Computed values

Formula; Space group; Method; Result
Ag4Au4Sn; I4/mmm; DFT-r2SCAN; "second-order elastic constant C11 136 GPa; second-order elastic constant C12 95.3 GPa; second-order elastic constant C13 110 GPa; second-order elastic constant C33 135 GPa; second-order elastic constant C44 36.0 GPa; second-order elastic constant C66 16.9 GPa"
CaCo3(CO3)4; P1; r²SCAN+U; "second-order elastic constant C24 -14.8 GPa; second-order elastic constant C25 -3.1 GPa; second-order elastic constant C26 -30.5 GPa; second-order elastic constant C34 -23.9 GPa; second-order elastic constant C35 -22.3 GPa; second-order elastic constant C36 9.3 GPa"
C20H38N2O8; P-1; r²SCAN+rVV10; "second-order elastic constant C44 8.0 GPa; second-order elastic constant C55 8.1 GPa; second-order elastic constant C66 5.2 GPa; second-order elastic constant C14 -0.7 GPa; second-order elastic constant C15 -4.0 GPa; second-order elastic constant C16 1.2 GPa"
Ca2CuAl4Ge2; I4/mmm; DFT-r2SCAN; "second-order elastic constant C11 121 GPa; second-order elastic constant C12 50.5 GPa; second-order elastic constant C13 35.4 GPa; second-order elastic constant C33 133 GPa; second-order elastic constant C44 45.2 GPa; second-order elastic constant C66 46.4 GPa"
Y3MgCuAu2In2; Amm2; DFT-r2SCAN; "second-order elastic constant C11 93.7 GPa; second-order elastic constant C12 84.9 GPa; second-order elastic constant C13 68.8 GPa; second-order elastic constant C22 123 GPa; second-order elastic constant C23 50.3 GPa; second-order elastic constant C33 135 GPa"
La2NiPN; P21/m; DFT-r2SCAN; second-order elastic constant C46 -0.1 GPa
Zr4InN; P2/m; DFT-r2SCAN; "second-order elastic constant C11 208 GPa; second-order elastic constant C12 74.3 GPa; second-order elastic constant C13 72.1 GPa; second-order elastic constant C22 215 GPa; second-order elastic constant C23 77.9 GPa; second-order elastic constant C33 222 GPa"
SrZrPd2; P4/mmm; DFT-r2SCAN; "second-order elastic constant C11 130 GPa; second-order elastic constant C12 65.8 GPa; second-order elastic constant C13 45.8 GPa; second-order elastic constant C33 130 GPa; second-order elastic constant C44 22.3 GPa; second-order elastic constant C66 36.8 GPa"
CdIn4Sb4S; R3m; r²SCAN+rVV10; "second-order elastic constant C11 80.7 GPa; second-order elastic constant C12 32.8 GPa; second-order elastic constant C13 28.1 GPa; second-order elastic constant C33 84.3 GPa; second-order elastic constant C44 17.9 GPa; second-order elastic constant C14 -7.1 GPa"
Y3Au2Si3; Cmcm; DFT-r2SCAN; "second-order elastic constant C11 190 GPa; second-order elastic constant C12 82.4 GPa; second-order elastic constant C13 50.6 GPa; second-order elastic constant C22 176 GPa; second-order elastic constant C23 62.0 GPa; second-order elastic constant C33 178 GPa"
BaSr2Al2Sn2; Immm; DFT-r2SCAN; "second-order elastic constant C44 24.3 GPa; second-order elastic constant C55 26.5 GPa; second-order elastic constant C66 30.7 GPa"
SrCuSn4; P21/m; DFT-r2SCAN; "second-order elastic constant C11 95.2 GPa; second-order elastic constant C12 28.9 GPa; second-order elastic constant C13 38.8 GPa; second-order elastic constant C22 79.5 GPa; second-order elastic constant C23 36.9 GPa; second-order elastic constant C33 62.9 GPa"